Calculated properties

formula  symmetry  case  method  remark  result
Au$_{2}$CoNi$_{2}$  I4mm  -  DFT-PBEsol  -  density of states within about 0.4 eV of the Fermi energy 1.185 states/eV per atom; spin polarization P close to the Fermi level -54.44 %; max. atomic spin moment m$_{s}$ 1.800 Bohr magnetons
AgLa$_{4}$MgPb$_{2}$  P4/mmm  (3+3) SL  OFR2  -  density of states within about 0.4 eV of the Fermi energy 0.885 states/eV per atom
AuNi$_{2}$Y$_{2}$  Cmmm  -  DFT-PBEsol  -  density of states within about 0.4 eV of the Fermi energy 0.728 states/eV per atom
MnFeIr4Co2  Pmmm  2 + 2 superlattice  DFT-PBEsol  not the ground state; doubtful  density of states within about 0.4 eV of the Fermi energy 1.206 states/eV per atom; spin polarization P close to the Fermi level 19.69 %; max. atomic spin moment m$_{s}$ 2.351 Bohr magnetons; magnetocrystalline anisotropy energy (positive for an easy axis) -0.681 meV/atom; uniaxial magnetocrystalline anisotropy constant K$_{u}$ (positive for easy axis) -8.811 MJ/m³; M$_{orb}$ for the most magnetic atomic species 0.050 Bohr magnetons
AuCu$_{2}$Fe$_{2}$NiPt$_{2}$  P$\bar{4}$m2  (1+1) SL  MS1  -  density of states within about 0.4 eV of the Fermi energy 0.416 states/eV per atom; spin polarization P close to the Fermi level -36.75 %; max. atomic spin moment m$_{s}$ 3.227 Bohr magnetons
Cu$_{2}$MoNi$_{3}$Pd$_{2}$  Pmm2  (1+1) SL  r2SCAN+rVV10  -  density of states within about 0.4 eV of the Fermi energy 0.996 states/eV per atom
rutile niobium dioxide  -  -  SCAN+rVV10  -  density of states within about 0.4 eV of the Fermi energy 0.428 states/eV per atom
AlIrTa$_{3}$Zr$_{3}$  R3  (1+1) SL  DFT (r2SCAN)  -  density of states within about 0.4 eV of the Fermi energy 0.704 states/eV per atom
AuCuGaGeLa  Imm2  (1+1) SL  MS2  -  density of states within about 0.4 eV of the Fermi energy 0.364 states/eV per atom
Co$_{2}$Fe$_{3}$Mn$_{3}$  Pmm2  (1+1) SL  HSE12  doubtful: the average over energy may be far from the value at the Fermi level itself, and can even change the other way  density of states within about 0.4 eV of the Fermi energy 0.482 states/eV per atom
CoTi  Pm$\bar{3}$m  -  WC  -  density of states within about 0.4 eV of the Fermi energy 1.102 states/eV per atom; spin polarization P close to the Fermi level 14.19 %; max. atomic spin moment m$_{s}$ 0.780 Bohr magnetons
CoGeSi  P4/mbm  (1+1) SL  hybrid DFT (HSE06)  -  density of states within about 0.4 eV of the Fermi energy 0.250 states/eV per atom